Calculated properties

Within DFT (PBEsol), the hexagonal NiSn₃ (101̄0) surface (#176) (12.2-Å-thick slab) is found to have a work function of 4.2 eV.
Within DFT (PBEsol), the (110) surface of TaCo2Al (Fm-3m) (4.2 Å film) is found to have a work function of 4.5 eV.